Simulation summary

With r²SCAN, we obtain for La2PdZn3 in Fmmm a hyperbolic window width of 0.00 eV and an average interband ε₂ between 800 and 2500 nm of 46.
Calculations on CaLa4Al2 in R-3m with r²SCAN yield a hyperbolic window width of 0.00 eV and an average interband ε₂ between 800 and 2500 nm of 35.
Calculations on Zr2Au in I4/mmm with r²SCAN yield a hyperbolic window width of 0.00 eV and an average interband ε₂ between 800 and 2500 nm of 38.
Calculations on CaPd2Ge2 in I4/mmm with r²SCAN yield a hyperbolic window width of 0.00 eV and an average interband ε₂ between 800 and 2500 nm of 24.
With r²SCAN, we obtain for Sc2Rh2Ga3Ge in Cm a hyperbolic window width of 0.00 eV and an average interband ε₂ between 800 and 2500 nm of 27.
Calculations on Mg4NiCu in P6_222 with r²SCAN yield a hyperbolic window width of 0.00 eV and an average interband ε₂ between 800 and 2500 nm of 54.
Calculations on BaLa2Ni4Ga2 in C2/m with r²SCAN yield a hyperbolic window width of 0.00 eV and an average interband ε₂ between 800 and 2500 nm of 36.
With r²SCAN, we obtain for CaPt2Si2 in I4/mmm a hyperbolic window width of 0.00 eV and an average interband ε₂ between 800 and 2500 nm of 29.
Calculations on BaAg3S3 in P6_3/m with r2SCAN+rVV10 yield a hyperbolic window width of 0.14 eV and an average interband ε₂ between 800 and 2500 nm of 6.3.
Calculations on Rh5GaSn2 in Pbam with r²SCAN yield a hyperbolic window width of 0.00 eV and an average interband ε₂ between 800 and 2500 nm of 43.
With r²SCAN, we obtain for TiNbPd in P4/nmm a hyperbolic window width of 0.00 eV and an average interband ε₂ between 800 and 2500 nm of 52.
Calculations on Ag3Zn3Al in P6_3/m with r²SCAN yield a hyperbolic window width of 0.00 eV and an average interband ε₂ between 800 and 2500 nm of 17.
With r²SCAN, we obtain for Ti6AsN4 in Cmcm a hyperbolic window width of 0.00 eV and an average interband ε₂ between 800 and 2500 nm of 49.
Calculations on BaSr2Ag6 in P6/mmm with r²SCAN yield a hyperbolic window width of 0.00 eV and an average interband ε₂ between 800 and 2500 nm of 20.
With r²SCAN, we obtain for TaRh8 in I4/mmm a hyperbolic window width of 0.00 eV and an average interband ε₂ between 800 and 2500 nm of 84.
Calculations on CaSn2Sb in P4/mmm with r2SCAN+rVV10 yield a hyperbolic window width of 0.00 eV and an average interband ε₂ between 800 and 2500 nm of 60.